Computed values

Neutral Va_S in tetragonal YAgS2 (#113) (32-atom cell, from the pure elements) was studied in r2SCAN, where its energy of formation equals 3.27 eV.
Within r2SCAN, Sb_Ge (3-fold site) in monoclinic Hf2Ge3SiN8 (#8) (1 in 6) is found to have a calculated max. energy gap near EF of 0.502 eV and a calculated E_gap (HOMO-LUMO) of 0.000 eV.